Simulation summary

| Formula | Method | Remark | Rate per path of hopping in the easiest direction (25 °C) [s⁻¹] | Rate per path of hopping in the easiest direction (100 °C) [s⁻¹] | Rate per path of hopping in the easiest direction (250 °C) [s⁻¹] | Rate per path of hopping in the easiest direction (400 °C) [s⁻¹] |
|---|---|---|---|---|---|---|
| a single Ru adatom on W(110) with Pt in a quarter of its top layer | transition-state theory on r2SCAN+rVV10 | not checked against measurements; the added element's arrangement is assumed | 8.7e-09 | 0.00010 | 4.7 | 1800 |
| a single Mo adatom on Cu(111) with Zn in a quarter of its top layer | transition-state theory on RPBE with r2SCAN+rVV10's prefactor | not checked against measurements; the added element's arrangement is assumed | 1.2e+09 | 4.8e+09 | 2.4e+10 | 5.9e+10 |